Compound, Symmetry, Case, Theory, Remark, ⁹¹Zr dipolar hyperfine term T (A∥ = a_iso + 2T) [MHz]
monoclinic ZrO2, P2_1/c, "substitutional Ir on the Zr site (Ir_Zr), charge +2, spin 3/2, about C1 symmetry, nucleus: Zr with 7 O at 2.04 to 2.25 Å, 3.23 Å from the atom with the most spin", r2SCAN on HSE06 geometries, hardly checked against measurements for such a metal; the isotropic part lacks core polarization; in a test radical the isotropic part was over 25% off the all-electron value, -1.07